Formula  Space group  Method  Mixing enthalpy with respect to Fm-3m K2Te and Fm-3m Na2Te [meV per atom]
tetragonal K3NaTe2  P-4m2, No. 115  DFT-LDA  24.16